DFT results

Ir<sub>8</sub>GeSi<sub>7</sub> [R3] by DFT (PBEsol) -> E<sub>form</sub> -0.59 eV/atom